Calculated properties

When a defect pair of lithium incorporated on the aluminum sublattice and scandium incorporated on the aluminum sublattice in AlN (charge -1, spin 1/2, about Cs symmetry, nucleus: Sc with 5 N at 2.03 to 2.78 Å, part of the defect, 2.05 Å from the atom with the most spin) is calculated with DD-PBE0 on HSE06 geometries (remark: not checked against measurements), the C$_Q$(⁴⁵Sc) is -20.5 MHz.

When a defect pair of nitrogen incorporated on the oxygen sublattice and scandium incorporated on the hafnium sublattice in ferroelectric orthorhombic HfO$_2$ (charge +1, spin 1/2, on the O site with 3 Hf at a mean 2.10 Å, about C1 symmetry, nucleus: Sc with 6 O at 1.99 to 2.27 Å and 1 N at 2.08 Å, part of the defect, 2.08 Å from the atom with the most spin) is calculated with r2SCAN on HSE06 geometries (remark: not checked against measurements; the electron may be partly the host's own), the C$_Q$(⁴⁵Sc) is 25.1 MHz.